Simulation summary

Q: What does rev-vdW-DF2 give for the band of the Si-O stretch of OH bonded to Si (mixed with the bend of OH bonded to Si; motion of the slab's own bonds; 7 modes per cell) at the reacting site before the step O-SiMe3* + BCl3 → O-BCl2* + SiMe3Cl (earlier: SiMe3(NMe2) binds at O-H and loses NMe2 as HNMe2) on hydroxylated α-cristobalite SiO2(101) (single silanols, 4.9 OH/nm²) (1.6 nm² cell) (remark: not checked against measurements)?
A: The IR intensity per cell with the field normal to the surface is 490 km/mol.